We ran r2SCAN meta-GGA on Ta3VMn4Co8 (space group Pm-3m) and found that its mean density of states in a window of roughly ±0.4 eV centred on EF is 0.460 states/eV per atom, its spin polarization P close to the Fermi level is 74.51 %, its maximum local spin moment is 3.640 μB and its TaMnCo2–VMnCo2 mixing energy (Fm-3m endmembers as reference) is 3.601 meV per atom. We ran r2SCAN meta-GGA on Y2RhSi2 (space group C2/m) and found that its mean density of states in a window of roughly ±0.4 eV centred on EF is 0.586 states/eV per atom. When V4SnC2Se (space group P-6m2) is calculated with HSE06 hybrid DFT, the mean density of states in a window of roughly ±0.4 eV centred on EF is 0.354 states/eV per atom. We ran rMGGAC on a V_Nb⁰ center (12-fold site) in Nb6FeAs2 (space group P31m) (simulation box of 27 atoms) and found that its mean density of states in a window of roughly ±0.4 eV centred on EF is 0.611 states/eV per atom. We ran HSE06 hybrid DFT on a P_Se center (6-fold site) in Ba3MgY3Se8 (space group R-3m) (site fraction 1/16) and found that its mean density of states in a window of roughly ±0.4 eV centred on EF is 0.153 states/eV per atom. When a Ge_Ga center (site 3 of 3) in FeIr6Ga5 (space group C2/m) (site fraction 1/10) is calculated with r²SCAN+rVV10, the mean density of states in a window of roughly ±0.4 eV centred on EF is 0.544 states/eV per atom, the spin polarization P close to the Fermi level is -18.65 %, the total spin magnetic moment of the cell is 8.541 μB and the maximum local spin moment is 3.357 μB. When Ni substituting for Au (site 1 of 3) in Sr2MgAu4Ge3 (space group P-4m2) (1 in 16) is calculated with DFT (PBEsol), the mean density of states in a window of roughly ±0.4 eV centred on EF is 0.424 states/eV per atom. We ran DFT (PBEsol) on MgTaRh2 (space group P4/mmm) and found that its mean density of states in a window of roughly ±0.4 eV centred on EF is 0.722 states/eV per atom. When Ni substituting for Co in V6RuCo (space group Pm-3) (1 in 4) is calculated with HSE06 hybrid DFT, the mean density of states in a window of roughly ±0.4 eV centred on EF is 0.523 states/eV per atom. We ran r²SCAN+D3(BJ) on ordered HfTaS1.5Se2.5 (space group Pm) and found that its mean density of states in a window of roughly ±0.4 eV centred on EF is 0.333 states/eV per atom. When a Na_Sr center in SrMg2InSn (space group I4mm) (site fraction 1/9) is calculated with r²SCAN+SOC, the mean density of states in a window of roughly ±0.4 eV centred on EF is 0.242 states/eV per atom. When a Cd_Cu center in Fe3Rh4Cu (space group P4/mmm) (site fraction 1/4) is calculated with N12, the mean density of states in a window of roughly ±0.4 eV centred on EF is 0.975 states/eV per atom, the spin polarization P close to the Fermi level is -14.10 %, the total spin magnetic moment of the cell is 51.32 μB and the maximum local spin moment is 3.019 μB. We ran HSE06 hybrid DFT on a V_Cu⁰ center in Cu6BiO8 (space group Fm-3m) (simulation box of 30 atoms) and found that its mean density of states in a window of roughly ±0.4 eV centred on EF is 0.366 states/eV per atom. We ran HSE06 hybrid DFT on a V_Ir⁰ center (site 1 of 3) in La2Ir5B4 (space group Fmmm) (simulation box of 33 atoms) and found that its mean density of states in a window of roughly ±0.4 eV centred on EF is 0.194 states/eV per atom. We ran HSE06 hybrid DFT on Ta2IrAl3 (space group P63/mmc) and found that its mean density of states in a window of roughly ±0.4 eV centred on EF is 0.406 states/eV per atom. We ran r²SCAN+rVV10 on an As_S center (site 6 of 8) in Hf2ZrTaS8 (space group Cm) (site fraction 1/16) and found that its mean density of states in a window of roughly ±0.4 eV centred on EF is 0.218 states/eV per atom.